Simulation summary

formula  space group  system  method  remark  result
Σ89 (994)[1-10] symmetric tilt grain boundary in bcc Mo  -  -  r2SCAN  -  largest interstitial void radius, measured to the nearest nucleus 2.15 Å
interstitial O$_2$ molecule in amorphous In-Ga-Zn oxide (In:Ga:Zn = 5:1:6)  -  site adjoining a void, optimized at q = 0 to O$_2$ of spin multiplicity 3, one O with no M–O bond, the other with a 2.60 Å bond to In, ε$_F$ at the CBM, chemical potential set by O$_2$ gas  r2SCAN  a learned potential made the glass; not checked against measurements, and a related check on crystals missed; without dispersion; one site in one model  defect formation energy, q = 0 0.82 eV; defect formation energy, q = -1 0.40 eV
S at the asymmetric 31° grain boundary (-5 -3 4)/(-3 2 1) in θ-CuAl2  -  minimum-energy arrangement found, solute density 3.63 atoms nm⁻²  PBEsol + Landauer transport  the same calculation in r2SCAN missed its lab check on pure metals' clean boundaries; the solute changed the boundary's structure; a lower structure may exist  change in specific resistance relative to the clean grain boundary 0.483 fΩ m²; resistance-area product 1.41 fΩ m²; mean electron reflectivity seen from the ($\bar{5}$ $\bar{3}$ 4) grain 58.7 %; mean electron reflectivity seen from the ($\bar{3}$ 2 1) grain 57.4 %; Landauer conductance per unit area 0.4105 ×10¹⁵ S/m²
Ta$_2$O$_5$ in the amorphous state  -  one Ar atom, guest at the saddle point in one glass model's migration bottleneck, inside a ring with 5 Ta and 5 O members, centred 1.99 Å from the nearest atom before gas insertion, tightest contact Ar to O 2.47 Å  r2SCAN+rVV10  a learned potential made the glass; bonds of the glass change  highest harmonic eigenfrequency of the guest with the glass immobilised 280 cm^-1; guest harm. vib. freq. (2nd highest, glass fixed) 260 cm^-1
a-SiO$_2$ with an OH site density of 4.1 sites/nm²  -  reaction O-[C4H12NSi]* + HfCp2Me2 → O-Hf(C5H5)2Me* + [C4H12NSi]Me (HfCp2Me2 = bis(cyclopentadienyl)dimethylhafnium) at a full inhibitor layer of bis(dimethylamino)dimethylsilane (bound by SiMe2(NMe2)2 + H* → SiC4H12N* + C2H7N; 2.1 per nm²), less one molecule per cell,, cell footprint 1.45 nm², gas pressure set to 10 Pa  transition-state theory on r2SCAN+rVV10  not checked against measurements; a higher saddle may lie on the way; from a constrained structure, not a true saddle; one patch of a glass that a learned potential made; the reference layer relaxed to a lower form; the slab has a lower form; with estimated vibrations  log10(A / s⁻¹) for the reaction from the adsorbed state at 250 °C 12.3; lg(k/s⁻¹) for the reaction starting from the adsorbed state, 250 °C -16.4
the reaction TiCl4(g) + 8 SiH3Cl(g) → TiSi2(s) + 6 SiCl2(g) + 12 H2(g)  -  -  ωB97M(2) with measured sublimation enthalpies and rev-vdW-DF2's formation energy of the solid  the same calculation in ωB97M-V missed its lab check  reaction enthalpy at 298 K 7.80 eV
melt-quenched amorphous InGaZnO$_4$ (quench rate 3 K/ps)  -  O atom (bonded to 1 In, 1 Ga and 1 Zn; 2.46 Å from the defect) at an O vacancy holding two H (charge +2; as one H on metal and a hydroxyl; the missing O was bonded to 1 In, 1 Ga and 1 Zn; nearest metals In at 2.0 Å, Ga at 2.0 Å, Zn at 2.5 Å, Zn at 2.9 Å and Ga at 2.9 Å)  r2SCAN  such values missed their lab check; a learned potential made the glass  C_Q(¹⁷O) 3.93 MHz; η$_Q$ 0.39
rutile SnO$_2$  -  W$_{Sn}$ center, net charge +2 e  r2SCAN  -  W displacement from the ideal lattice site 0.00 Å
gas-phase dissociative electron attachment e⁻ + NbMe2 → NbMe⁻ + CH3  -  -  ωB97M-V//ωB97X-D3(BJ)  not checked against measurements; a ground state's spin is unsure  thermodynamic energy threshold E$_{thr}$ at 0 K 2.14 eV
NO⁻ formation from gaseous Co(CO)(NO) by electron-induced ion-pair dissociation, leaving Co(CO)⁺  -  -  ωB97M-V//ωB97X-D3(BJ)  not checked against measurements; unsure, as CCSD(T) disagrees; spin-contaminated  thermodynamic energy threshold E$_{thr}$ at 0 K 8.40 eV
breakup of surface-bound CH$_2$CC into adsorbed CH$_2$C and a C adatom on the ruthenium/silicon-terminated (110) face of RuSi with the CsCl crystal structure  -  -  r2SCAN+rVV10//rev-vdW-DF2  not checked against measurements  Δ$_r$E for separately adsorbed species -0.04 eV
C  Fd-3m  Te on C's site, charge -1, 1 unpaired electron, Te relaxed off the site, no free-carrier scattering, 1e20 defects/cm³  PBEsol (partly with r2SCAN force constants) + T-matrix and Boltzmann transport  the same calculation in r2SCAN missed its lab check on dopants that give free carriers; leaves out scattering by the defect's spin or reorientation; from a small supercell, whose images affect the defect strongly  mean phonon-defect scattering rate τ⁻¹ at 4 THz from the force-constant perturbation V$_K$ alone 0.66 ns⁻¹; mean phonon-defect scattering rate τ⁻¹ at 6 THz from the force-constant perturbation V$_K$ alone 4.3 ns⁻¹; mean phonon-defect scattering rate τ⁻¹ at 8 THz from the force-constant perturbation V$_K$ alone 26 ns⁻¹; mean phonon-defect scattering rate τ⁻¹ at 12 THz from the force-constant perturbation V$_K$ alone 120 ns⁻¹; mean phonon-defect scattering rate τ⁻¹ at 16 THz from the force-constant perturbation V$_K$ alone 180 ns⁻¹; mean phonon-defect scattering rate τ⁻¹ at 24 THz from the force-constant perturbation V$_K$ alone 170 ns⁻¹